Relaxed structures from a DFT study of these cases:
- RuO4 adsorbed on a full inhibitor layer of octylphosphonic acid (bound by OctPO3H2 → PC8H18O3* + ½ H2; 5.0 per nm²) on bare TiN(100)
- the reaction [C8H17O3P]H* + RuO4 → [C8H17O3P]RuO3(OH)* at a full inhibitor layer of octylphosphonic acid (bound by OctPO3H2 → PC8H18O3* + ½ H2; 5.0 per nm²) on bare TiN(100)
- the reaction RuO4 → RuO3* + O* at a full inhibitor layer of octylphosphonic acid (bound by OctPO3H2 → PC8H18O3* + ½ H2; 5.0 per nm²) on bare TiN(100)
- RuO4 adsorbed on a full inhibitor layer of octylphosphonic acid (bound by OctPO3H2 → PC8H18O3* + ½ H2; 5.0 per nm²), less one molecule per cell, on bare TiN(100)

They can include metastable forms and reference structures, such as a clean host or a free molecule. Learned potentials proposed many of the starting structures, and made any amorphous part.

A slab (C72H162N80O31P9RuTi80), relaxed in r2SCAN+rVV10 with the first 80 atoms held:
435
Lattice="13.3585 0 0 0 13.3585 0 0 0 32.5" pbc="T T F"
N 0 0 6
N 6.679 0 6
Ti 4.676 0.668 6
Ti 11.355 0.668 6
N 2.672 1.336 6
N 9.351 1.336 6
Ti 0.668 2.004 6
Ti 7.347 2.004 6
N 5.343 2.672 6
N 12.023 2.672 6
Ti 3.34 3.34 6
Ti 10.019 3.34 6
N 1.336 4.008 6
N 8.015 4.008 6
Ti 6.011 4.676 6
Ti 12.691 4.676 6
N 4.008 5.343 6
N 10.687 5.343 6
Ti 2.004 6.011 6
Ti 8.683 6.011 6
N 0 6.679 6
N 6.679 6.679 6
Ti 4.676 7.347 6
Ti 11.355 7.347 6
N 2.672 8.015 6
N 9.351 8.015 6
Ti 0.668 8.683 6
Ti 7.347 8.683 6
N 5.343 9.351 6
N 12.023 9.351 6
Ti 3.34 10.019 6
Ti 10.019 10.019 6
N 1.336 10.687 6
N 8.015 10.687 6
Ti 6.011 11.355 6
Ti 12.691 11.355 6
N 4.008 12.023 6
N 10.687 12.023 6
Ti 2.004 12.691 6
Ti 8.683 12.691 6
Ti 0 0 8.112
Ti 6.679 0 8.112
N 4.676 0.668 8.112
N 11.355 0.668 8.112
Ti 2.672 1.336 8.112
Ti 9.351 1.336 8.112
N 0.668 2.004 8.112
N 7.347 2.004 8.112
Ti 5.343 2.672 8.112
Ti 12.023 2.672 8.112
N 3.34 3.34 8.112
N 10.019 3.34 8.112
Ti 1.336 4.008 8.112
Ti 8.015 4.008 8.112
N 6.011 4.676 8.112
N 12.691 4.676 8.112
Ti 4.008 5.343 8.112
Ti 10.687 5.343 8.112
N 2.004 6.011 8.112
N 8.683 6.011 8.112
Ti 0 6.679 8.112
Ti 6.679 6.679 8.112
N 4.676 7.347 8.112
N 11.355 7.347 8.112
Ti 2.672 8.015 8.112
Ti 9.351 8.015 8.112
N 0.668 8.683 8.112
N 7.347 8.683 8.112
Ti 5.343 9.351 8.112
Ti 12.023 9.351 8.112
N 3.34 10.019 8.112
N 10.019 10.019 8.112
Ti 1.336 10.687 8.112
Ti 8.015 10.687 8.112
N 6.011 11.355 8.112
N 12.691 11.355 8.112
Ti 4.008 12.023 8.112
Ti 10.687 12.023 8.112
N 2.004 12.691 8.112
N 8.683 12.691 8.112
Ti 4.677 0.67 10.225
Ti 11.356 0.671 10.219
Ti 0.664 2.006 10.225
Ti 7.347 2.001 10.217
Ti 3.345 3.338 10.219
Ti 10.016 3.342 10.22
Ti 6.012 4.687 10.223
Ti 12.692 4.673 10.22
Ti 2.001 6.018 10.224
Ti 8.679 6.024 10.224
Ti 4.686 7.347 10.222
Ti 11.344 7.351 10.224
Ti 0.669 8.677 10.221
Ti 7.349 8.674 10.223
Ti 3.339 10.018 10.224
Ti 10.014 10.003 10.22
Ti 6.013 11.345 10.219
Ti 12.687 11.36 10.227
Ti 2.006 12.687 10.219
Ti 8.683 12.695 10.226
N 0.001 0.001 10.256
N 2.67 1.336 10.252
N 9.352 1.336 10.259
N 5.346 2.675 10.26
N 12.02 2.672 10.26
N 1.338 4.008 10.253
N 8.014 4.01 10.259
N 4.005 5.345 10.258
N 10.685 5.345 10.259
N 6.681 6.681 10.253
N 13.353 6.678 10.264
N 2.674 8.016 10.26
N 9.347 8.013 10.255
N 5.343 9.349 10.268
N 12.024 9.352 10.254
N 1.334 10.685 10.255
N 8.016 10.686 10.259
N 4.01 12.022 10.256
N 10.684 12.019 10.259
N 6.678 13.355 10.257
N 4.671 0.688 12.299
N 11.363 0.65 12.28
N 0.66 2.021 12.3
N 7.355 1.986 12.273
N 3.35 3.323 12.28
N 10.005 3.359 12.281
N 5.998 4.696 12.282
N 12.701 4.659 12.28
N 1.984 6.027 12.297
N 8.692 5.994 12.274
N 4.681 7.332 12.271
N 11.349 7.364 12.294
N 0.68 8.665 12.281
N 7.335 8.701 12.282
N 3.332 10.036 12.295
N 10.031 10.001 12.271
N 6.023 11.334 12.278
N 12.683 11.374 12.3
N 2.014 12.674 12.279
N 8.676 12.706 12.3
Ti 6.683 0.005 12.364
Ti 13.356 0.002 12.383
Ti 2.679 1.332 12.351
Ti 9.346 1.331 12.398
Ti 5.336 2.67 12.403
Ti 12.024 2.676 12.401
Ti 1.332 4.001 12.357
Ti 8.023 4.006 12.383
Ti 4.003 5.345 12.384
Ti 10.687 5.339 12.387
Ti 0.003 6.676 12.381
Ti 2.663 8.016 12.399
Ti 12.021 9.346 12.372
Ti 5.349 9.354 12.431
Ti 1.331 10.697 12.359
Ti 8.007 10.678 12.39
Ti 4.006 12.014 12.379
Ti 10.688 12.027 12.365
Ti 6.671 6.685 12.513
Ti 9.349 8.018 12.531
O 5.562 2.787 14.35
O 10.904 5.396 14.346
O 6.816 6.745 14.338
O 2.888 8.091 14.349
O 12.247 9.419 14.332
O 8.214 10.731 14.342
O 4.236 12.099 14.337
O 0.219 0.095 14.356
O 2.507 1.207 14.407
O 9.556 1.416 14.354
O 11.79 2.597 14.37
O 7.848 3.881 14.361
O 1.548 4.034 14.393
O 3.762 5.279 14.357
O 13.157 6.551 14.443
O 9.198 7.934 14.361
O 5.151 9.244 14.403
O 1.139 10.598 14.421
O 10.483 11.898 14.417
O 6.503 13.252 14.425
P 1.258 0.798 15.214
P 10.616 2.108 15.217
H 0.796 2.874 15.249
P 6.61 3.52 15.195
P 2.602 4.808 15.218
H 6.111 5.597 15.162
P 11.894 6.138 15.24
H 10.504 7.76 15.216
P 3.926 8.817 15.214
P 13.258 10.138 15.214
H 2.491 10.406 15.25
P 9.246 11.433 15.217
P 5.257 12.808 15.217
H 3.84 1.047 15.264
H 1.124 6.352 15.305
H 11.808 11.706 15.276
H 7.849 13.047 15.3
H 9.486 3.967 15.488
Ru 8.05 7.216 15.716
O 6.004 4.824 15.8
O 11.208 7.399 15.849
O 4.554 0.69 15.869
O 0.664 2.095 15.86
O 1.853 6.002 15.9
O 3.206 10.058 15.855
O 12.538 11.363 15.872
O 8.553 12.662 15.897
O 9.956 3.286 16.013
H 11.864 0.354 16.171
H 3.908 3.135 16.232
H 10.453 9.682 16.203
H 7.764 1.816 16.319
H 13.002 4.368 16.327
H 1.119 8.424 16.288
H 6.411 11.055 16.316
H 2.389 12.399 16.287
O 8.813 5.846 16.401
H 5.153 7.166 16.376
C 11.116 1.043 16.568
C 7.013 2.546 16.634
C 3.145 3.82 16.607
C 0.358 9.135 16.621
C 9.702 10.383 16.574
C 5.7 11.823 16.638
C 1.668 13.146 16.632
C 12.314 5.146 16.666
C 4.346 7.847 16.652
H 10.224 0.454 16.793
H 3.458 7.239 16.838
O 7.417 8.385 16.797
H 12.813 8.561 16.837
H 8.795 9.798 16.761
H 6.109 1.985 16.879
H 2.279 3.214 16.883
H 11.377 4.643 16.913
H 4.775 11.301 16.893
H 0.75 12.605 16.87
H 8.306 4.024 17.549
H 3.077 1.105 17.618
H 12.524 2.293 17.633
H 4.523 5.159 17.602
H 7.093 13.184 17.602
H 0.374 6.45 17.672
H 5.586 9.257 17.712
H 1.716 10.454 17.673
H 11.083 11.585 17.734
C 11.617 1.726 17.843
C 7.495 3.357 17.836
C 3.637 4.572 17.844
C 2.187 0.525 17.867
C 12.85 5.856 17.909
C 4.714 8.636 17.91
C 0.811 9.88 17.878
C 10.157 11.025 17.879
C 6.201 12.609 17.853
H 1.428 1.237 18.209
H 10.868 2.442 18.193
H 6.684 4.005 18.182
H 2.863 5.271 18.179
H 3.887 9.3 18.183
H 0.036 10.594 18.177
H 9.402 11.739 18.227
H 5.435 13.33 18.158
H 12.085 6.543 18.287
H 8.689 1.735 18.594
H 4.683 2.852 18.612
H 0.579 4.124 18.579
H 11.07 9.196 18.553
H 3.232 12.161 18.627
H 12.579 13.294 18.572
H 5.798 6.987 18.749
H 1.809 8.159 18.701
H 7.215 10.903 18.69
C 11.892 0.707 18.946
C 10.375 9.953 18.942
C 7.95 2.457 18.971
C 3.96 3.597 18.972
C 13.213 4.841 18.991
C 1.079 8.913 19.026
C 6.52 11.687 19.022
C 2.521 12.915 18.994
C 5.028 7.7 19.069
H 9.43 9.423 19.124
H 10.961 0.181 19.195
H 3.056 3.034 19.235
H 7.106 1.857 19.333
H 12.325 4.254 19.253
H 4.137 7.106 19.313
H 0.16 8.363 19.261
H 5.607 11.164 19.332
H 1.618 12.362 19.278
H 9.448 3.773 19.773
H 4.036 0.752 19.947
H 5.406 4.857 19.946
H 8.051 12.913 19.909
H 0.064 1.824 19.969
H 1.33 6.051 19.985
H 2.527 10.129 20.048
C 8.555 3.24 20.126
H 6.439 8.965 20.074
H 11.883 11.006 20.051
C 3.105 0.241 20.222
C 12.475 1.326 20.208
C 4.516 4.277 20.215
C 0.437 5.471 20.248
C 10.919 10.518 20.244
C 7.115 12.426 20.212
C 5.514 8.428 20.314
C 1.595 9.601 20.282
H 7.849 4.019 20.446
H 6.439 13.239 20.512
H 2.418 1.029 20.559
H 11.805 2.118 20.568
H 3.784 5.006 20.587
H 4.781 9.194 20.604
H 0.88 10.375 20.594
H 10.252 11.312 20.605
H 13.077 6.194 20.659
H 5.576 2.554 20.948
H 1.509 3.727 20.914
H 9.567 1.546 20.983
H 11.739 8.664 20.97
H 4.039 11.837 21.028
H 13.34 12.859 20.956
H 2.543 7.864 21.118
H 8.015 10.687 21.102
H 6.476 6.722 21.199
C 12.7 0.314 21.325
C 8.912 2.363 21.316
C 4.864 3.299 21.328
C 0.796 4.454 21.325
C 11.096 9.475 21.338
C 1.835 8.64 21.438
C 7.374 11.525 21.41
C 3.372 12.639 21.374
C 5.762 7.501 21.496
H 3.966 2.737 21.609
H 13.261 3.878 21.595
H 10.125 9.012 21.562
H 11.743 13.203 21.589
H 8.002 1.878 21.689
H 4.832 6.974 21.748
H 0.901 8.116 21.676
H 6.429 11.072 21.734
H 2.434 12.148 21.657
H 10.528 3.554 22.096
H 4.94 0.409 22.325
H 0.939 1.365 22.317
H 6.38 4.484 22.292
H 2.276 5.666 22.313
H 8.988 12.663 22.273
H 12.668 10.501 22.386
C 9.586 3.115 22.454
H 7.242 8.703 22.493
H 3.314 9.824 22.455
C 13.329 0.916 22.574
C 5.452 3.966 22.564
C 1.388 5.081 22.581
C 11.692 10.053 22.613
C 8.022 12.243 22.586
C 3.986 13.301 22.6
C 6.29 8.214 22.734
C 2.371 9.316 22.692
H 8.956 3.963 22.755
H 3.336 0.764 22.933
H 12.704 1.744 22.933
H 4.766 4.748 22.916
H 7.403 13.105 22.873
H 0.672 5.801 22.999
H 5.6 9.023 23.013
H 1.676 10.106 23.007
H 11.061 10.88 22.966
H 2.473 3.344 23.227
H 10.446 1.362 23.347
H 6.372 2.183 23.33
H 0.788 12.44 23.335
H 12.495 8.214 23.381
H 4.823 11.497 23.406
H 3.28 7.559 23.519
H 8.808 10.465 23.495
C 1.76 4.062 23.65
H 7.151 6.467 23.634
C 9.865 2.236 23.666
C 5.73 2.991 23.7
C 11.857 9.034 23.733
C 0.164 13.266 23.699
C 2.597 8.35 23.848
C 8.228 11.345 23.797
C 4.206 12.334 23.756
H 0.872 3.479 23.917
C 6.488 7.289 23.927
H 8.916 1.841 24.048
H 4.79 2.513 23.999
H 10.883 8.584 23.959
H 3.244 11.896 24.045
H 12.554 12.819 23.954
H 1.653 7.85 24.09
H 7.256 10.962 24.13
H 5.53 6.822 24.185
H 11.561 3.357 24.42
H 7.34 4.093 24.649
H 9.911 12.417 24.648
H 5.835 0.043 24.712
H 1.767 0.959 24.713
H 3.255 5.265 24.665
C 10.602 2.969 24.777
H 0.063 10.101 24.787
C 0.795 0.516 24.944
C 6.38 3.642 24.913
C 2.353 4.694 24.901
H 8.037 8.433 24.925
H 4.112 9.507 24.881
C 12.45 9.645 24.995
C 8.927 12.048 24.952
C 4.863 12.973 24.971
H 10.02 3.821 25.138
C 7.062 7.993 25.149
C 3.158 9.019 25.094
H 5.747 4.433 25.322
H 8.348 12.909 25.296
H 4.246 0.422 25.374
H 0.163 1.308 25.355
H 1.643 5.383 25.366
H 11.799 10.428 25.391
H 6.406 8.803 25.48
H 2.476 9.786 25.472
H 10.802 2.317 25.629
H 2.622 3.939 25.644
H 6.562 2.915 25.708
H 0.946 13.127 25.725
H 12.594 8.899 25.78
H 9.068 11.38 25.804
H 5.02 12.245 25.769
H 3.325 8.296 25.896
H 7.189 7.304 25.986

A slab (C72H162N80O31P9RuTi80), relaxed in r2SCAN+rVV10 with the first 80 atoms held:
435
Lattice="13.3585 0 0 0 13.3585 0 0 0 32.5" pbc="T T F"
N 0 0 6
N 6.679 0 6
Ti 4.676 0.668 6
Ti 11.355 0.668 6
N 2.672 1.336 6
N 9.351 1.336 6
Ti 0.668 2.004 6
Ti 7.347 2.004 6
N 5.343 2.672 6
N 12.023 2.672 6
Ti 3.34 3.34 6
Ti 10.019 3.34 6
N 1.336 4.008 6
N 8.015 4.008 6
Ti 6.011 4.676 6
Ti 12.691 4.676 6
N 4.008 5.343 6
N 10.687 5.343 6
Ti 2.004 6.011 6
Ti 8.683 6.011 6
N 0 6.679 6
N 6.679 6.679 6
Ti 4.676 7.347 6
Ti 11.355 7.347 6
N 2.672 8.015 6
N 9.351 8.015 6
Ti 0.668 8.683 6
Ti 7.347 8.683 6
N 5.343 9.351 6
N 12.023 9.351 6
Ti 3.34 10.019 6
Ti 10.019 10.019 6
N 1.336 10.687 6
N 8.015 10.687 6
Ti 6.011 11.355 6
Ti 12.691 11.355 6
N 4.008 12.023 6
N 10.687 12.023 6
Ti 2.004 12.691 6
Ti 8.683 12.691 6
Ti 0 0 8.112
Ti 6.679 0 8.112
N 4.676 0.668 8.112
N 11.355 0.668 8.112
Ti 2.672 1.336 8.112
Ti 9.351 1.336 8.112
N 0.668 2.004 8.112
N 7.347 2.004 8.112
Ti 5.343 2.672 8.112
Ti 12.023 2.672 8.112
N 3.34 3.34 8.112
N 10.019 3.34 8.112
Ti 1.336 4.008 8.112
Ti 8.015 4.008 8.112
N 6.011 4.676 8.112
N 12.691 4.676 8.112
Ti 4.008 5.343 8.112
Ti 10.687 5.343 8.112
N 2.004 6.011 8.112
N 8.683 6.011 8.112
Ti 0 6.679 8.112
Ti 6.679 6.679 8.112
N 4.676 7.347 8.112
N 11.355 7.347 8.112
Ti 2.672 8.015 8.112
Ti 9.351 8.015 8.112
N 0.668 8.683 8.112
N 7.347 8.683 8.112
Ti 5.343 9.351 8.112
Ti 12.023 9.351 8.112
N 3.34 10.019 8.112
N 10.019 10.019 8.112
Ti 1.336 10.687 8.112
Ti 8.015 10.687 8.112
N 6.011 11.355 8.112
N 12.691 11.355 8.112
Ti 4.008 12.023 8.112
Ti 10.687 12.023 8.112
N 2.004 12.691 8.112
N 8.683 12.691 8.112
Ti 4.674 0.671 10.225
Ti 11.355 0.668 10.221
Ti 0.665 2.003 10.223
Ti 7.35 2 10.218
Ti 3.341 3.338 10.22
Ti 10.015 3.344 10.224
Ti 6.013 4.688 10.225
Ti 12.695 4.673 10.219
Ti 2.005 6.016 10.221
Ti 8.679 6.024 10.226
Ti 4.687 7.346 10.223
Ti 11.343 7.35 10.224
N 9.348 8.013 10.25
Ti 0.671 8.677 10.221
Ti 7.348 8.673 10.222
Ti 3.338 10.02 10.225
Ti 10.013 10.004 10.219
Ti 6.012 11.345 10.218
Ti 12.687 11.36 10.229
Ti 2.006 12.69 10.22
Ti 8.685 12.695 10.225
N 0 0 10.257
N 2.67 1.336 10.258
N 9.353 1.336 10.258
N 5.346 2.676 10.259
N 12.02 2.671 10.257
N 1.337 4.008 10.256
N 8.014 4.01 10.261
N 4.007 5.343 10.261
N 10.686 5.344 10.26
N 6.682 6.68 10.256
N 13.354 6.679 10.26
N 2.676 8.016 10.26
N 5.342 9.349 10.266
N 12.025 9.352 10.251
N 1.334 10.686 10.255
N 8.015 10.686 10.257
N 4.01 12.023 10.257
N 10.684 12.018 10.259
N 6.677 13.356 10.254
N 4.671 0.691 12.301
N 11.363 0.65 12.286
N 0.653 2.022 12.288
N 7.354 1.985 12.277
N 3.35 3.324 12.277
N 10.011 3.358 12.295
N 5.997 4.692 12.294
N 12.7 4.659 12.279
N 1.989 6.031 12.285
N 8.695 5.989 12.273
N 4.686 7.33 12.275
N 11.354 7.362 12.293
N 0.679 8.667 12.286
N 7.326 8.705 12.271
Ti 12.026 9.348 12.345
N 3.331 10.038 12.296
N 10.031 10.005 12.269
N 6.021 11.334 12.275
N 12.681 11.367 12.311
N 2.015 12.675 12.277
N 8.677 12.705 12.302
Ti 6.689 0.001 12.354
Ti 2.676 1.34 12.394
Ti 9.35 1.333 12.389
Ti 5.341 2.669 12.369
Ti 12.019 2.674 12.368
Ti 1.327 3.999 12.389
Ti 8.024 4.002 12.384
Ti 4.006 5.345 12.398
Ti 10.689 5.342 12.386
Ti 0.006 6.675 12.37
Ti 2.664 8.018 12.396
Ti 5.351 9.357 12.428
Ti 1.329 10.69 12.356
Ti 8.006 10.678 12.387
Ti 4.003 12.022 12.382
Ti 10.684 12.024 12.368
Ti 13.352 13.352 12.389
Ti 6.674 6.684 12.52
Ti 9.352 8.024 12.541
O 0.221 0.064 14.347
O 1.536 4.079 14.346
O 9.136 7.956 14.307
O 2.895 8.091 14.347
O 8.202 10.735 14.343
O 4.228 12.128 14.348
O 2.457 1.263 14.363
O 9.56 1.426 14.359
O 11.823 2.572 14.432
O 5.555 2.755 14.405
O 7.834 3.868 14.361
O 3.771 5.267 14.362
O 10.919 5.395 14.359
O 13.172 6.549 14.425
O 6.834 6.722 14.356
O 5.158 9.248 14.398
O 12.236 9.381 14.387
O 1.125 10.587 14.424
O 10.48 11.883 14.432
O 6.523 13.229 14.404
P 1.267 0.792 15.193
H 4.833 1.56 15.227
P 10.6 2.1 15.245
P 6.617 3.531 15.222
P 2.582 4.803 15.199
H 6.142 5.616 15.166
P 11.927 6.124 15.238
H 11.437 8.185 15.244
P 3.936 8.814 15.209
P 13.263 10.14 15.24
P 9.231 11.433 15.223
P 5.267 12.83 15.208
H 13.198 2.377 15.294
H 1.154 6.384 15.295
H 2.503 10.404 15.252
H 11.794 11.695 15.286
H 7.846 13.054 15.287
H 9.57 4.038 15.536
Ru 8.124 7.181 15.692
O 4.679 0.781 15.833
O 6.006 4.836 15.805
O 0.549 2.004 15.888
O 1.866 6.016 15.893
O 11.317 7.424 15.869
O 3.216 10.054 15.853
O 12.531 11.361 15.885
O 8.545 12.672 15.893
O 9.958 3.289 16.035
H 11.808 0.325 16.218
H 3.796 3.075 16.244
H 10.34 9.629 16.232
H 2.516 12.438 16.222
H 13.064 4.376 16.307
H 1.152 8.446 16.31
H 6.345 11.055 16.321
H 7.791 1.85 16.368
O 8.913 5.812 16.35
H 5.178 7.168 16.357
C 11.071 1.032 16.605
C 3.069 3.806 16.599
C 4.372 7.845 16.642
C 9.646 10.387 16.596
C 5.656 11.843 16.644
C 1.764 13.142 16.585
C 7.039 2.583 16.677
C 12.344 5.12 16.659
C 0.392 9.154 16.651
H 10.167 0.46 16.826
H 3.488 7.234 16.838
O 7.47 8.318 16.797
H 8.711 9.853 16.796
H 0.87 12.564 16.829
H 2.166 3.247 16.857
H 11.425 4.583 16.899
H 12.864 8.569 16.904
H 4.722 11.337 16.899
H 6.15 2.016 16.957
H 3.154 1.098 17.588
H 8.339 4.067 17.577
H 4.476 5.135 17.567
H 7.073 13.192 17.585
H 12.477 2.291 17.672
H 0.38 6.435 17.679
H 5.631 9.248 17.689
H 1.769 10.465 17.688
H 11.087 11.552 17.725
C 2.258 0.526 17.828
C 3.589 4.556 17.827
C 11.579 1.708 17.881
C 7.522 3.409 17.868
C 12.859 5.832 17.91
C 4.754 8.635 17.894
C 0.86 9.903 17.899
C 10.15 11.018 17.889
C 6.184 12.621 17.852
H 1.495 1.243 18.152
H 6.712 4.064 18.202
H 2.827 5.265 18.169
H 3.936 9.308 18.173
H 0.093 10.625 18.201
H 5.427 13.346 18.17
H 10.825 2.408 18.25
H 12.085 6.512 18.282
H 9.421 11.752 18.25
H 11.033 9.169 18.547
H 8.69 1.775 18.639
H 4.654 2.85 18.599
H 0.588 4.102 18.589
H 3.265 12.152 18.623
H 12.582 13.283 18.564
H 5.826 6.977 18.729
H 1.837 8.166 18.711
H 7.216 10.92 18.675
C 10.359 9.939 18.947
C 11.89 0.679 18.963
C 7.962 2.51 19.01
C 3.926 3.591 18.958
C 13.219 4.82 18.995
C 1.119 8.929 19.043
C 6.519 11.698 19.015
C 2.559 12.92 18.97
C 5.066 7.698 19.054
H 9.406 9.428 19.138
H 10.972 0.136 19.224
H 3.03 3.02 19.229
H 1.643 12.383 19.243
H 12.33 4.233 19.255
H 4.17 7.115 19.304
H 0.194 8.39 19.279
H 5.614 11.169 19.333
H 7.107 1.923 19.371
H 9.474 3.81 19.813
H 4.064 0.757 19.939
H 5.372 4.859 19.924
H 8.054 12.93 19.891
H 0.078 1.786 19.972
H 1.331 6.033 19.994
H 6.495 8.952 20.048
H 11.905 10.952 20.043
H 2.591 10.117 20.063
C 3.132 0.244 20.205
C 12.488 1.292 20.221
C 8.576 3.285 20.166
C 4.483 4.279 20.197
C 10.931 10.487 20.245
C 7.122 12.439 20.201
C 0.436 5.454 20.254
C 5.568 8.423 20.295
C 1.651 9.604 20.298
H 2.442 1.031 20.538
H 7.878 4.068 20.492
H 6.445 13.248 20.508
H 11.826 2.086 20.59
H 3.751 5.01 20.565
H 4.843 9.196 20.589
H 0.95 10.388 20.615
H 10.287 11.295 20.616
H 13.075 6.178 20.659
H 5.544 2.561 20.938
H 1.502 3.708 20.926
H 9.574 1.574 21.006
H 11.707 8.608 20.954
H 4.058 11.837 21.014
H 13.355 12.821 20.958
H 2.572 7.847 21.124
H 8.036 10.701 21.077
H 6.52 6.709 21.17
C 12.719 0.276 21.333
C 8.928 2.395 21.348
C 4.832 3.308 21.316
C 0.79 4.439 21.335
C 11.091 9.435 21.333
C 1.879 8.635 21.449
C 7.395 11.535 21.394
C 3.392 12.641 21.357
C 5.815 7.493 21.474
H 3.934 2.747 21.599
H 13.252 3.866 21.603
H 10.11 8.999 21.566
H 2.453 12.151 21.639
H 11.762 13.166 21.6
H 8.013 1.915 21.719
H 4.883 6.973 21.73
H 0.937 8.127 21.69
H 6.454 11.077 21.723
H 10.557 3.562 22.135
H 4.958 0.411 22.31
H 0.965 1.318 22.322
H 6.35 4.494 22.277
H 2.275 5.644 22.324
H 9.01 12.676 22.25
H 12.707 10.406 22.369
C 9.612 3.128 22.491
H 7.307 8.689 22.461
H 3.38 9.797 22.458
C 13.354 0.873 22.58
C 5.422 3.977 22.55
C 1.381 5.066 22.59
C 11.718 9.991 22.604
C 8.048 12.251 22.568
C 4.005 13.302 22.584
C 6.358 8.199 22.71
C 2.433 9.299 22.701
H 8.992 3.979 22.804
H 3.356 0.764 22.919
H 12.733 1.704 22.941
H 4.737 4.759 22.903
H 7.429 13.108 22.865
H 0.669 5.792 23.004
H 5.672 9.005 23.002
H 1.75 10.097 23.023
H 11.118 10.838 22.962
H 2.451 3.321 23.244
H 6.34 2.191 23.314
H 0.803 12.392 23.34
H 10.459 1.358 23.363
H 12.464 8.126 23.365
H 4.85 11.5 23.389
H 3.334 7.533 23.519
H 8.846 10.468 23.458
H 7.225 6.441 23.583
C 9.884 2.232 23.692
C 5.7 3.001 23.686
C 1.742 4.047 23.663
C 11.856 8.966 23.721
C 4.229 12.334 23.739
C 0.185 13.222 23.704
C 8.266 11.345 23.772
H 0.849 3.471 23.93
C 6.57 7.264 23.893
C 2.656 8.328 23.852
H 4.761 2.525 23.987
H 10.869 8.549 23.953
H 3.269 11.892 24.029
H 12.573 12.781 23.961
H 8.932 1.839 24.067
H 1.71 7.833 24.097
H 7.298 10.956 24.109
H 5.614 6.799 24.161
H 11.591 3.324 24.467
H 7.318 4.096 24.632
H 9.955 12.411 24.62
H 5.856 0.045 24.698
H 1.795 0.907 24.716
H 3.241 5.243 24.679
C 10.625 2.945 24.814
H 0.106 9.973 24.77
C 0.821 0.469 24.948
C 6.356 3.648 24.897
C 2.336 4.677 24.915
H 8.139 8.391 24.878
H 4.18 9.478 24.882
C 8.973 12.04 24.927
C 12.476 9.556 24.981
C 4.883 12.976 24.954
C 7.164 7.957 25.111
C 3.226 8.992 25.098
H 10.052 3.8 25.181
H 5.728 4.442 25.309
H 8.396 12.899 25.28
H 4.265 0.424 25.356
H 0.193 1.264 25.359
H 1.629 5.371 25.378
H 11.857 10.366 25.376
H 6.518 8.768 25.456
H 2.548 9.759 25.481
H 10.812 2.28 25.66
H 6.536 2.92 25.691
H 2.6 3.922 25.659
H 0.969 13.08 25.73
H 12.591 8.807 25.767
H 9.119 11.365 25.773
H 5.04 12.248 25.754
H 7.297 7.261 25.942
H 3.394 8.267 25.898
